Simulation summary

When K2V2B2O7 (P-31c, #163) is calculated with r²SCAN, the computed E_g sampled on the k-grid (possibly larger than the full-zone gap, set to 0 when less than 0.1 eV) is 1.69 eV.
When Mg3Ni3MnO8 (R-3m, #166) is calculated with PBE+U, the computed E_g sampled on the k-grid (possibly larger than the full-zone gap, set to 0 when less than 0.1 eV) is 2.19 eV.
When HfV2Ni9 (R-3m, #166) is calculated with GGA-PBE, the computed E_g sampled on the k-grid (possibly larger than the full-zone gap, set to 0 when less than 0.1 eV) is 0.00 eV.
When Eu2ZnSiP (Cmc21, #36) is calculated with PBE+U, the computed E_g sampled on the k-grid (possibly larger than the full-zone gap, set to 0 when less than 0.1 eV) is 0.00 eV.
We ran r²SCAN on Sr3FeVO7 (I4mm) and found that its computed E_g sampled on the k-grid (possibly larger than the full-zone gap, set to 0 when less than 0.1 eV) is 0.00 eV.
When Lu2NiVO6 (P21/c) is calculated with r²SCAN, the computed E_g sampled on the k-grid (possibly larger than the full-zone gap, set to 0 when less than 0.1 eV) is 0.50 eV.
We ran PBE+U on FeCr2BiO8 (P-3m1, #164) and found that its computed E_g sampled on the k-grid (possibly larger than the full-zone gap, set to 0 when less than 0.1 eV) is 0.00 eV.
When Be3Mn5Co4O16 (C2, #5) is calculated with PBE+U, the computed E_g sampled on the k-grid (possibly larger than the full-zone gap, set to 0 when less than 0.1 eV) is 0.93 eV.
We ran PBE+U on Sr2Cr3MnO8 (P21, #4) and found that its computed E_g sampled on the k-grid (possibly larger than the full-zone gap, set to 0 when less than 0.1 eV) is 1.30 eV.
We ran GGA-PBE on SmMn5Ga7 (Imm2, #44) (remark: 4f levels left out) and found that its computed E_g sampled on the k-grid (possibly larger than the full-zone gap, set to 0 when less than 0.1 eV) is 0.00 eV.
We ran r²SCAN on BaYNiO4 (Pnma, #62) and found that its computed E_g sampled on the k-grid (possibly larger than the full-zone gap, set to 0 when less than 0.1 eV) is 0.13 eV.
We ran GGA-PBE on Dy2MnIr5B2 (P4/mbm, #127) (remark: 4f levels left out) and found that its computed E_g sampled on the k-grid (possibly larger than the full-zone gap, set to 0 when less than 0.1 eV) is 0.00 eV.
We ran PBE+U on KMnTiO4 (Pmc21, #26) and found that its computed E_g sampled on the k-grid (possibly larger than the full-zone gap, set to 0 when less than 0.1 eV) is 1.30 eV.
We ran PBE+U on BaTm2MnO5 (I4/mcm) (remark: 4f levels left out) and found that its computed E_g sampled on the k-grid (possibly larger than the full-zone gap, set to 0 when less than 0.1 eV) is 2.93 eV.
We ran r²SCAN on Sr4Cr2O7 (Cmce) and found that its computed E_g sampled on the k-grid (possibly larger than the full-zone gap, set to 0 when less than 0.1 eV) is 0.94 eV.
We ran r²SCAN on Pb2MnSb6O18 (R3m, #160) and found that its computed E_g sampled on the k-grid (possibly larger than the full-zone gap, set to 0 when less than 0.1 eV) is 2.27 eV.
When KAgFeO2 (Cccm, #66) is calculated with r²SCAN, the computed E_g sampled on the k-grid (possibly larger than the full-zone gap, set to 0 when less than 0.1 eV) is 0.00 eV.
When YCr9Si4 (I4/mcm, #140) is calculated with GGA-PBE, the computed E_g sampled on the k-grid (possibly larger than the full-zone gap, set to 0 when less than 0.1 eV) is 0.00 eV.
We ran PBE+U on Tb2Zn2MnO7 (P-421m, #113) (remark: 4f levels left out) and found that its computed E_g sampled on the k-grid (possibly larger than the full-zone gap, set to 0 when less than 0.1 eV) is 1.29 eV.
When Cs2MnI6O18 (R-3, #148) is calculated with PBE+U, the computed E_g sampled on the k-grid (possibly larger than the full-zone gap, set to 0 when less than 0.1 eV) is 1.70 eV.
When Er3Mn2V3O14 (R-3m) is calculated with r²SCAN (remark: 4f levels left out), the computed E_g sampled on the k-grid (possibly larger than the full-zone gap, set to 0 when less than 0.1 eV) is 0.00 eV.
When Ba3Ni2O5F2 (I4/mmm, #139) is calculated with PBE+U, the computed E_g sampled on the k-grid (possibly larger than the full-zone gap, set to 0 when less than 0.1 eV) is 0.00 eV.
When NaLaCo2F8 (I422, #97) is calculated with PBE+U, the computed E_g sampled on the k-grid (possibly larger than the full-zone gap, set to 0 when less than 0.1 eV) is 3.06 eV.
When Ba2Mg2CoF10 (C2/m, #12) is calculated with r²SCAN, the computed E_g sampled on the k-grid (possibly larger than the full-zone gap, set to 0 when less than 0.1 eV) is 2.03 eV.
We ran PBE+U on MnBi2F12 (I-42d, #122) and found that its computed E_g sampled on the k-grid (possibly larger than the full-zone gap, set to 0 when less than 0.1 eV) is 1.24 eV.
We ran PBE+U on CuMnTiO4 (Imma, #74) and found that its computed E_g sampled on the k-grid (possibly larger than the full-zone gap, set to 0 when less than 0.1 eV) is 0.00 eV.
We ran GGA-PBE on Er2Fe2Sn (P4/mbm, #127) (remark: 4f levels left out) and found that its computed E_g sampled on the k-grid (possibly larger than the full-zone gap, set to 0 when less than 0.1 eV) is 0.00 eV.
We ran GGA-PBE on Ti6Co8Ni8Ge7 (Fm-3m, #225) and found that its computed E_g sampled on the k-grid (possibly larger than the full-zone gap, set to 0 when less than 0.1 eV) is 0.00 eV.
We ran GGA-PBE on Co3InSi6 (R-3m, #166) and found that its computed E_g sampled on the k-grid (possibly larger than the full-zone gap, set to 0 when less than 0.1 eV) is 0.00 eV.
When Sr3MgNi4O8 (Pmmm, #47) is calculated with r²SCAN, the computed E_g sampled on the k-grid (possibly larger than the full-zone gap, set to 0 when less than 0.1 eV) is 0.00 eV.
We ran GGA-PBE on Tb3V2Ge3 (Cmcm, #63) (remark: 4f levels left out) and found that its computed E_g sampled on the k-grid (possibly larger than the full-zone gap, set to 0 when less than 0.1 eV) is 0.00 eV.
When Cs2Co3O4 (C2/c, #15) is calculated with PBE+U, the computed E_g sampled on the k-grid (possibly larger than the full-zone gap, set to 0 when less than 0.1 eV) is 1.98 eV.